First-principles data

crystal, space group, system, functional, surface energy [J/m^2]
Cu7Al2O10, P-1, (001) surface, r2SCAN+U+rVV10, 0.70